[r²SCAN+rVV10 with HSE06 band edges] Sr2AlGeP [P21/m], Ge on P's site: transition level above valence band (0/-1) = 0.50 eV, transition level below conduction band (0/-1) = 0.18 eV
[hybrid DFT (HSE06)] marcasite FeTe2, (101) slab, top layer Te, then Fe, from the bulk band edges: electron affinity = 3.66 eV